Calculated properties

Compound; Symmetry; Theory; Volume [Å³ per atom]
monoclinic NaV3O8 (sodium vanadium oxide); P21/m; r²SCAN+U; 12.4